Computed values

| compound | system | method | remark | result |
|---|---|---|---|---|
| Pm-3m RuAl(110) on Fd-3m YNi2(110) | - | r2SCAN+rVV10 | - | separation work 3.96 J m⁻²; minimum distance across the interface d_min 2.27 Å; junction contact potential 0.80 eV |
| In0.5625Ga0.4375As0.5Sb0.5–In0.5625Ga0.4375As0.75Sb0.25 heterointerface on InAs(001) | - | HSE06 + spin-orbit coupling | - | conduction band step from the first layer to the second layer -0.209 eV; valence band step from the second layer to the first layer 0.104 eV; calculated band gap Eg of the first layer 0.300 eV; calculated band gap Eg of the second layer 0.194 eV |
| platinum dialuminide–indium phosphide (001) interface | - | r2SCAN with HSE06 band edges | this method failed its lab check | n-SBH 0.55 eV; p-SBH 0.78 eV |
| calcium telluride (100) deposited on boron oxide (01-11) | - | r2SCAN+rVV10 | - | separation work 0.44 J m⁻²; minimum distance across the interface d_min 2.40 Å; dipole-induced potential shift at the interface -0.26 eV |
| hafnium nitride–O-terminated diamond(001) interface | - | DFT (r2SCAN) | - | energy per unit interface area -4.91 J m⁻² |
| Ru3Nb on amorphous HfSiO4 | - | DFT (r2SCAN) | a learned potential made the glass | work function of the metal surface exposed by separating the interface 4.163 eV; ideal work of separation with unrelaxed surfaces 1.469 J m⁻² |
| Mo impurity at the Pt site of the PtSi(001)/Si(001) heterointerface | sheet concentration of 0.84×10¹⁴ atoms/cm² | DFT (r2SCAN) | an idealized interface; this method failed its lab check | interface segregation energy with respect to a bulk-like site in PtSi 0.26 eV |
| gold–3C-SiC(001) interface | - | DFT (r2SCAN) | - | energy per unit interface area 0.75 J m⁻² |
| chromium diphosphide–AlGaAs2(001) interface | - | r2SCAN with HSE06 band edges | this method failed its lab check | n-SBH 1.20 eV; p-SBH 0.54 eV |
| Os(0001) on HfO2(001) (tetragonal zirconia structure) | - | r2SCAN+rVV10 with HSE06 band edges | - | n-SBH 2.55 eV |
| InGaP2(100) [zincblende (110)] deposited on AlInP2(112) [zincblende (110)], coincidence cell 4 | - | r2SCAN+rVV10 | - | separation work 1.95 J m⁻²; closest atomic contact across the interface 2.37 Å; dipole-induced energy shift at the interface 0.22 eV |
| lanthanum lutetium oxide (100) deposited on iron(110) | - | r2SCAN+rVV10 | an idealized interface; this method failed its lab check | inverse interfacial capacitance density in the optical limit -1.1 m²/F; ΔEOT in the optical (ion-clamped) limit -0.4 Å |